DFT results

We ran dielectric-dependent r²SCAN hybrid on r²SCAN geometries on the 1/2⟨110⟩{001} edge dislocation in cubic SeZn (F-43m) (b = 1/2⟨110⟩, line direction ⟨110⟩, slip plane (001), lowest-energy core found, periodic dislocation dipole, core separation 19 Å) (remark: not checked against measurements; the crystal between the cell's cores is strongly sheared) and found that its mean line energy of the Se and Zn cores, including core and elastic contributions is 1.065 eV/Å.